optB88-vdW gives a (11-20)-oriented surface of ZnPtBa in No. 194 (slab thickness = 4.4 Å) (remark: doubtful) a density of states within about 0.2 eV of the Fermi level of 0.448 states/eV per atom.
r2SCAN predicts that a (101)-oriented surface of Pd2Nb3 in No. 139 (slab thickness = 5.5 Å) has a density of states within about 0.2 eV of the Fermi level of 0.997 states/eV per atom.
PBEsol gives a (100)-oriented surface of Ga2Ca2Sr in No. 139 (slab thickness = 7.3 Å) a density of states within about 0.2 eV of the Fermi level of 1.136 states/eV per atom.
PBEsol predicts that a (110)-oriented surface of Ni3Co4Ru in No. 25 (slab thickness = 8.1 Å) has a density of states within about 0.2 eV of the Fermi level of 1.469 states/eV per atom, a spin polarisation near the Fermi level of -41.57 % and a largest spin moment on one atom of 1.833 μB.
HSE06 gives the (100) surface of FePd2Ni5 in I4/mmm (7.3 Å film) a density of states within about 0.2 eV of the Fermi level of 0.255 states/eV per atom, a spin polarisation near the Fermi level of -16.96 % and a largest spin moment on one atom of 3.486 μB.
HSE06 predicts that a (100)-oriented surface of Bi2CoLa4 in No. 139 (slab thickness = 5.0 Å) has a density of states within about 0.2 eV of the Fermi level of 0.442 states/eV per atom.
LDA gives ZrIr2In in I4/mmm a density of states within about 0.2 eV of the Fermi level of 0.254 states/eV per atom and a mean Fermi velocity of 8.017 10⁵ m/s.
HSE06 predicts that Ir2LaSrGe4 in No. 38 has a density of states within about 0.2 eV of the Fermi level of 0.370 states/eV per atom.
HSE06 predicts that a (010)-oriented surface of MnP-type vanadium(II) sulfide (slab thickness = 9.5 Å) has a density of states within about 0.2 eV of the Fermi level of 0.350 states/eV per atom.
WC gives RhCo in P4/mmm a density of states within about 0.2 eV of the Fermi level of 1.788 states/eV per atom, a mean Fermi velocity of 3.134 10⁵ m/s, a spin polarisation near the Fermi level of -4.08 % and a largest spin moment on one atom of 1.647 μB.
PBEsol predicts that a (101)-oriented surface of Ni5HfSc4 in No. 123 (slab thickness = 9.2 Å) has a density of states within about 0.2 eV of the Fermi level of 0.734 states/eV per atom.
HSE06 predicts that a (100)-oriented surface of Ir2Zr2La in No. 139 (slab thickness = 6.8 Å) has a density of states within about 0.2 eV of the Fermi level of 0.797 states/eV per atom.
r2SCAN predicts that a (111)-oriented surface of In2Y6N in No. 225 (slab thickness = 11.1 Å) has a density of states within about 0.2 eV of the Fermi level of 1.067 states/eV per atom.
PBEsol gives a (100)-oriented surface of disilicon carbide in No. 119 (slab thickness = 4.9 Å) a density of states within about 0.2 eV of the Fermi level of 0.319 states/eV per atom.
r2SCAN+SOC gives a (110)-oriented surface of In5ZnMg4 in No. 123 (slab thickness = 6.7 Å) (remark: doubtful) a density of states within about 0.2 eV of the Fermi level of 0.465 states/eV per atom.
HSE12 gives a (101)-oriented surface of BiSc2O2 in No. 139 (slab thickness = 3.5 Å) a density of states within about 0.2 eV of the Fermi level of 0.244 states/eV per atom.
PBEsol predicts that a (0001)-oriented surface of PtRh3Ir3 in No. 148 (slab thickness = 8.8 Å) has a density of states within about 0.2 eV of the Fermi level of 1.288 states/eV per atom.
r2SCAN predicts that a (110)-oriented surface of Ir3Ru in No. 123 (slab thickness = 7.6 Å) has a density of states within about 0.2 eV of the Fermi level of 1.378 states/eV per atom.
v2-sregTM predicts that a (101)-oriented surface of ScY3Mg2 in No. 123 (slab thickness = 10.4 Å) has a density of states within about 0.2 eV of the Fermi level of 1.513 states/eV per atom.
HSE06 gives MnPdGa2 in P4/mmm a density of states within about 0.2 eV of the Fermi level of 0.257 states/eV per atom, a spin polarisation near the Fermi level of 22.52 % and a largest spin moment on one atom of 3.560 μB.
LDA predicts that NiZnYGe2 in No. 119 has a density of states within about 0.2 eV of the Fermi level of 0.232 states/eV per atom.
HSE06 predicts that a (110)-oriented surface of Y8C4Bi in No. 12 (slab thickness = 3.5 Å) has a density of states within about 0.2 eV of the Fermi level of 0.513 states/eV per atom.
r2SCAN gives a (0001)-oriented surface of MnSr3N3 in No. 176 (slab thickness = 10.4 Å) a density of states within about 0.2 eV of the Fermi level of 0.331 states/eV per atom, a spin polarisation near the Fermi level of 49.85 % and a largest spin moment on one atom of 1.727 μB.
SOGGA gives a (001)-oriented surface of MoNaF6 in No. 225 (slab thickness = 12.6 Å) a density of states within about 0.2 eV of the Fermi level of 0.891 states/eV per atom, a spin polarisation near the Fermi level of 99.95 % and a largest spin moment on one atom of 0.891 μB.